First-principles data

compound & symmetry & functional & result \\
\hline
Hf$_4$AuGeN$_2$ & P-6m2 & r²SCAN & states at the Fermi level per eV per atom of its element (Hf 5d) 0.43; states at the Fermi level per eV per atom of its element (Au 5d) 0.10; states at the Fermi level per eV per atom of its element (Ge 4s) 0.036; states at the Fermi level per eV per atom of its element (Ge 4p) 0.35; states at the Fermi level per eV per atom of its element (N 2p) 0.077 \\
Sr3Rh2Ga9 & Immm & r²SCAN & states at the Fermi level per eV per atom of its element (Sr 4d) 0.29; states at the Fermi level per eV per atom of its element (Rh 4d) 0.42; states at the Fermi level per eV per atom of its element (Ga 4s) 0.038; states at the Fermi level per eV per atom of its element (Ga 4p) 0.26 \\
La$_2$Rh$_3$Al$_9$ & Cmcm & r²SCAN & states at the Fermi level per eV per atom of its element (La 5d) 0.73; states at the Fermi level per eV per atom of its element (La 4f) 0.064; states at the Fermi level per eV per atom of its element (Rh 4d) 0.32; states at the Fermi level per eV per atom of its element (Al 3p) 0.27 \\
La2Ag3Zn2 & Cmcm & r²SCAN & states at the Fermi level per eV per atom of its element (La 5d) 1.40; states at the Fermi level per eV per atom of its element (La 4f) 0.14; states at the Fermi level per eV per atom of its element (Ag 4d) 0.049; states at the Fermi level per eV per atom of its element (Zn 3d) 0.008 \\
CaCu$_5$Al$_7$ & Imm2 & r²SCAN & states at the Fermi level per eV per atom of its element (Ca 3d) 0.33; states at the Fermi level per eV per atom of its element (Cu 3d) 0.072; states at the Fermi level per eV per atom of its element (Al 3p) 0.23 \\
Hf$_2$NbGe$_6$ & C222 & r²SCAN & states at the Fermi level per eV per atom of its element (Hf 5d) 0.46; states at the Fermi level per eV per atom of its element (Nb 4d) 0.58; states at the Fermi level per eV per atom of its element (Ge 4s) 0.019; states at the Fermi level per eV per atom of its element (Ge 4p) 0.13 \\
Ni4Pd5 & Immm & r²SCAN & states at the Fermi level per eV per atom of its element (Ni 3d) 1.20; states at the Fermi level per eV per atom of its element (Pd 4d) 0.57 \\
Pt$_3$Cu$_3$Al$_2$ & Pmmm & r²SCAN & states at the Fermi level per eV per atom of its element (Pt 5d) 0.17; states at the Fermi level per eV per atom of its element (Cu 3d) 0.12; states at the Fermi level per eV per atom of its element (Al 3p) 0.27 \\
Ag$_2$Au & Cmcm & r²SCAN & states at the Fermi level per eV per atom of its element (Ag 4d) 0.044; states at the Fermi level per eV per atom of its element (Au 5d) 0.067 \\
Sr$_2$YRhO$_6$ & P2$_1$/c & r²SCAN & states at the Fermi level per eV per atom of its element (Sr 4d) 0.052; states at the Fermi level per eV per atom of its element (Y 4d) 0.079; states at the Fermi level per eV per atom of its element (Rh 4d) 1.85; states at the Fermi level per eV per atom of its element (O 2p) 0.24 \\
LaCu$_2$AlSn & P4/nmm & r²SCAN & states at the Fermi level per eV per atom of its element (La 5d) 0.75; states at the Fermi level per eV per atom of its element (La 4f) 0.078; states at the Fermi level per eV per atom of its element (Cu 3d) 0.10; states at the Fermi level per eV per atom of its element (Al 3p) 0.37; states at the Fermi level per eV per atom of its element (Sn 5s) 0.025; states at the Fermi level per eV per atom of its element (Sn 5p) 0.35 \\
AgAuSe & P2$_1$ & r2SCAN+rVV10 & states at the Fermi level per eV per atom of its element (Ag 4d) 0.004; states at the Fermi level per eV per atom of its element (Au 5d) 0.012; states at the Fermi level per eV per atom of its element (Se 4p) 0.019 \\
Y$_2$FeNi & Amm2 & r²SCAN & states at the Fermi level per eV per atom of its element (Y 4d) 0.56; states at the Fermi level per eV per atom of its element (Fe 3d) 0.55; states at the Fermi level per eV per atom of its element (Ni 3d) 0.34 \\
Sc$_2$TaCo$_2$ & Immm & r²SCAN & states at the Fermi level per eV per atom of its element (Sc 3d) 0.43; states at the Fermi level per eV per atom of its element (Ta 5d) 0.76; states at the Fermi level per eV per atom of its element (Co 3d) 0.49 \\
Zr$_6$BAs$_2$ & P-62m & r²SCAN & states at the Fermi level per eV per atom of its element (Zr 4d) 0.32; states at the Fermi level per eV per atom of its element (B 2p) 0.036; states at the Fermi level per eV per atom of its element (As 4s) 0.001; states at the Fermi level per eV per atom of its element (As 4p) 0.034 \\
TaMoPt$_2$ & I4/mmm & r²SCAN & states at the Fermi level per eV per atom of its element (Ta 5d) 0.40; states at the Fermi level per eV per atom of its element (Mo 4d) 1.17; states at the Fermi level per eV per atom of its element (Pt 5d) 0.47 \\
La$_2$Au$_3$GaGe$_4$ & P-4m2 & r²SCAN & states at the Fermi level per eV per atom of its element (La 5d) 0.22; states at the Fermi level per eV per atom of its element (La 4f) 0.11; states at the Fermi level per eV per atom of its element (Au 5d) 0.078; states at the Fermi level per eV per atom of its element (Ga 4s) 0.063; states at the Fermi level per eV per atom of its element (Ga 4p) 0.096; states at the Fermi level per eV per atom of its element (Ge 4s) 0.037 \\
ScSe2S & Cmcm & r2SCAN+rVV10 & states at the Fermi level per eV per atom of its element (Sc 3d) 0.026; states at the Fermi level per eV per atom of its element (Se 4p) 0.22; states at the Fermi level per eV per atom of its element (S 3p) 0.022 \\
Y$_5$MgZn$_4$ & P4/mmm & r²SCAN & states at the Fermi level per eV per atom of its element (Y 4d) 1.50; states at the Fermi level per eV per atom of its element (Zn 3d) 0.026 \\
Ag$_5$Au & P4/mmm & r²SCAN & states at the Fermi level per eV per atom of its element (Ag 4d) 0.039; states at the Fermi level per eV per atom of its element (Au 5d) 0.083 \\
Cs$_5$Ac$_2$F$_{12}$ & C2/m & r²SCAN & states at the Fermi level per eV per atom of its element (Ac 6d) 0.003; states at the Fermi level per eV per atom of its element (Ac 5f) 0.035; states at the Fermi level per eV per atom of its element (F 2p) 0.93 \\
RbAgVTe$_3$ & P2$_1$/m & r2SCAN+rVV10 & states at the Fermi level per eV per atom of its element (Ag 4d) 0.059; states at the Fermi level per eV per atom of its element (V 3d) 0.97; states at the Fermi level per eV per atom of its element (Te 5s) 0.002; states at the Fermi level per eV per atom of its element (Te 5p) 0.23 \\
YFeCuGe$_2$ & I-4m2 & r²SCAN & states at the Fermi level per eV per atom of its element (Y 4d) 0.61; states at the Fermi level per eV per atom of its element (Fe 3d) 0.99; states at the Fermi level per eV per atom of its element (Cu 3d) 0.082; states at the Fermi level per eV per atom of its element (Ge 4s) 0.028; states at the Fermi level per eV per atom of its element (Ge 4p) 0.16 \\
Nb$_2$PtTe$_6$ & C2/m & r2SCAN+rVV10 & states at the Fermi level per eV per atom of its element (Pt 5d) 0.13; states at the Fermi level per eV per atom of its element (Nb 4d) 0.42; states at the Fermi level per eV per atom of its element (Te 5s) 0.005; states at the Fermi level per eV per atom of its element (Te 5p) 0.13 \\